Simulation summary

α-quartz SiO2 (P3221), chromium substitutional on silicon (Cr_Si) by DD-RSH-CAM (remark: a charge may not be stable; this method missed its lab check) -> lowest stable charge -4 e